Simulation summary

r²SCAN gives Sc6In2B (Fm-3m) an unscreened Drude plasma energy of 1.77 eV, an energy of the lowest-lying plasmon of 13.09 eV, a −ε_1/ε_2 at 633 nm of 0.12, a solar absorptance at zero transmittance of 49 %, a visible light transmission (VLT) through a 10 nm film of 32 % and an average imaginary part of the interband relative permittivity (800–2500 nm) of 26.
r²SCAN gives Rb4PbPa3O12 (Im-3m) an unscreened Drude plasma energy of 1.61 eV, an energy of the lowest-lying plasmon of 0.88 eV, a width of the transparency window above the plasmon of 0.25 eV, a solar absorptance at zero transmittance of 85 %, a visible light transmission (VLT) through a 10 nm film of 94 % and an average imaginary part of the interband relative permittivity (800–2500 nm) of 1.8.
r2SCAN+rVV10 gives Ba2CuAgN (P21/m) an unscreened Drude plasma energy of 2.42 eV, a minimum unscreened plasma energy over polarizations of 0.81 eV, a solar absorptance at zero transmittance of 60 %, a visible light transmission (VLT) through a 10 nm film of 37 %, a spectral width of the indefinite-permittivity range of 0.51 eV and an average imaginary part of the interband relative permittivity (800–2500 nm) of 9.3.
r²SCAN predicts that AgAu6Sb (Fmmm) has an unscreened Drude plasma energy of 6.03 eV, a minimum unscreened plasma energy over polarizations of 5.46 eV, a −ε_1/ε_2 at 633 nm of 0.79, a solar absorptance at zero transmittance of 28 %, a visible light transmission (VLT) through a 10 nm film of 26 % and a spectral width of the indefinite-permittivity range of 0.00 eV.